Formula & Symmetry & System & Functional & Remark & Result \\
\hline
isomerization of the cyclic adsorbate cyclo[C(CH$_2$CH$_3$)(O)CHCHCHCH]* to ring-opened CH$_3$CH$_2$C(O)CHCHCHCH* on Ru(0001) & - & - & harmonic transition-state theory on RPBE//rev-vdW-DF2 & - & log10 of the forward rate constant in s⁻¹ (200 °C) 5.8; log10 of the forward rate constant in s⁻¹ (300 °C) 7.1; log10 of the forward rate constant in s⁻¹ (400 °C) 8.0; log10 of the backward rate constant in s⁻¹ (300 °C) 1.9 \\
an adlayer of NH3 on Mo(110) & - & 1.12 nm² cell & harmonic free energies on r²SCAN+rVV10//rev-vdW-DF2 & rough, and ignores reactions & equilibrium coverage (200 °C, under 10 Pa of NH3) 0.9 per nm²; equilibrium coverage (300 °C, under 10 Pa of NH3) 0.0 per nm²; equilibrium coverage (400 °C, under 10 Pa of NH3) 0.0 per nm² \\
polar o-ZrO$_2$ with 12.5% of the cations replaced by Ti & - & stress-free, single Zr$_{28}$Ti$_4$O$_{64}$ special quasirandom structure, collective polarization reversal through the nonpolar tetragonal intermediate & HSE06 on r²SCAN+rVV10 geometries & not checked against measurements & switching barrier 34.3 meV per formula unit \\
bare TiN(100) & - & reaction GaCl3 → GaCl2* + Cl*, 1.16 nm² cell & r²SCAN+rVV10 & this method missed its lab check on barriers; a higher saddle may lie on the way; other bonds change too; the saddle may be that of another motion & transition-state energy (relative to the separated reactants) -3.05 eV \\
one tantalum atom incorporated on the aluminum sublattice in the outermost plane of the aluminum-terminated (110) face of Al$_3$Ti & - & - & BEEF-vdW on rescaled rev-vdW-DF2 geometries & the same calculation in rev-vdW-DF2 missed its lab check on pure metals & substitution energy (Ta taken from solid Ta, Al returned to solid Al) 2.03 eV; segregation energy (from the like site 5.4 Å deep, negative if this site is favored) 0.75 eV \\
the gas-phase reaction BH2(OtBu) → BH2 + OtBu & - & - & PBE0-D3(BJ) & not checked against measurements & bond dissociation enthalpy at 298 K 569.7 kJ/mol; reaction entropy at 298 K and 1 bar 170 J/(mol K) \\
diamond cubic Si & Fd$\bar{3}$m & Fe$_{i}$-Sn$_{Si}$ complex, charge +1, spin 3/2, about C2v symmetry, nucleus: Si with 4 Si at 2.34 to 2.36 Å, 4.55 Å from the atom with the most spin, mean of 4 alike & r²SCAN on HSE06 geometries & the isotropic part lacks core polarization & isotropic ²⁹Si hyperfine coupling a -3.70 MHz; axial ²⁹Si hyperfine coupling b (A∥ = a + 2b) -0.55 MHz \\
the gas-phase dissociative ionization e⁻ + GeH2(NH2) → GeH2⁺ (as loosely held pieces) + NH2 + 2 e⁻ & - & - & PBE0-D3(BJ)//ωB97X-D3(BJ) & not checked against measurements & thermochemical threshold energy at 0 K 11.40 eV \\
H-covered, 2×2-reconstructed GaP(001) surface & - & reaction CH3(g) + H* → CH4(g) (abstraction by a radical) at a surface P atom, dimers with one H each, 1.18 nm² simulation cell & r²SCAN+rVV10 & - & zero-point correction to the adsorption energy before reaction 0.04 eV; zero-point correction to the reaction energy (from the separated reactants to the separated products) 0.17 eV \\
gas-phase EI fragmentation pathway In(O)H + e⁻ → InH + O⁺ + 2e⁻ & - & - & ωB97M-V//ωB97X-D3(BJ) & not checked against measurements & thermochemical threshold energy at 0 K 17.03 eV \\
amorphous In-Ga-Zn oxide (In:Ga:Zn = 2:2:1) & - & hydroxyl's O at interstitial H (charge -1; with two electrons trapped on metals) & HSE06 on r²SCAN geometries & such values missed their lab check; a learned potential made the glass; some sites may ionize in a larger cell; some sites aren't minima in HSE06; some sites include a lasting rearrangement of the glass; most sites are probably less stable than at charge +1 & size of the quadrupole coupling C_Q of ¹⁷O (mean over 32 sites) 5.40 MHz; size of the quadrupole coupling C_Q of ¹⁷O (lowest of 32 sites) 1.85 MHz; size of the quadrupole coupling C_Q of ¹⁷O (highest of 32 sites) 7.29 MHz; scatter (1σ) of the size of the quadrupole coupling C_Q of ¹⁷O (over 32 sites) 1.11 MHz; size of the quadrupole coupling C_Q of ¹⁷O (mean over the 4 sites where it's bonded to 2 In) 5.86 MHz; size of the quadrupole coupling C_Q of ¹⁷O (mean over the 4 sites where it's bonded to 2 In and 1 Ga) 5.61 MHz \\
molecular O$_2$ interstitial defect in a-In$_2$O$_3$ & - & next to a cavity, relaxed structure at charge 0: triplet O$_2$ bound to In through one O at 2.50 Å, second O not metal-bound & HSE & a learned potential made the glass; not checked against measurements, and a related check on crystals missed; one site in one model; includes a lasting rearrangement of the glass & effective correlation energy U 0.92 eV \\